DFT results

LiZr2S4 (C2/m), -3.6% biaxial strain in the (100) plane by PET-OMat-S (machine-learned potential) → energy relative to the unstrained cell 27.41 meV/atom, mean in-plane stress, positive in tension -6.177 GPa
Al2As4BIn (Pm, #6), ε = -2.4% along [100], all other strain components zero by LDA → energy relative to the unstrained cell 5.257 meV/atom, uniaxial stress, positive in tension -3.261 GPa
GeMg3 (P6_3/m, #176) by PBEsol → volume 20 Å³ per atom
AuPdSn8 (C222, #21), ε = +3% along [010], all other strain components zero by LDA → mean distance to the nearest neighbour 2.792 Å, shortest distance from Pd to its first shell of neighbours 2.782 Å, longest distance from Pd to its first shell of neighbours 2.787 Å
hexagonal perovskite Cl3NiRb by PBEsol → net magnetic moment 0.4 μB per atom
S2W, nanosheet, biaxial strain ε∥ = +0.8% by GFN1-xTB (tight binding) (remark: without LO-TO splitting) → highest zone-center phonon frequency 445 cm⁻¹
calcite-type BGaO3, uniaxially strained by -0.5% along [1-100] by LDA → mean electron effective mass 0.62 electron masses
hcp Au by PBE+D4 → density of states within about 0.2 eV of the Fermi level 0.308 states/eV per atom, mean Fermi velocity 12.41 10⁵ m/s